Compound	Symmetry	Method	Average O 1s core-electron binding energy (CEBE) in the core-hole approach [eV]	Largest O 1s core-level shift between any two sites [eV]
K3TmV2O8	P-3m1	r2SCAN, with a core hole	527.92	0.29